{"compound": "orthorhombic Co2Pt3PdSi3", "space_group": "Amm2, no. 38", "method": "AM05", "computed band gap [eV]": 0.00}
{"compound": "rhombohedral Sn5Se2Te3", "space_group": "R-3m, no. 166", "method": "HSEsol", "computed band gap [eV]": 0.00}
{"compound": "orthorhombic Ta5NbC6", "space_group": "Pmmm, no. 47", "method": "PBEsol", "computed band gap [eV]": 0.00}
{"compound": "orthorhombic GaC2N", "space_group": "P2221, no. 17", "method": "LDA", "computed band gap [eV]": 0.64}